Compound; Case; Method; Remark; Mean BEC of Sm [e]; Mean BEC of Zr [e]; Mean BEC of O [e]
Sm-substituted polar orthorhombic ZrO2 with Sm on 12.5% of cation sites and 3.12% of the O sites vacant to compensate it; stress-free, one quasi-random Zr28Sm4O62 cell; r2SCAN+rVV10; a more distorted form of the stress-free polar phase is lower; 4.10; 5.30; -2.66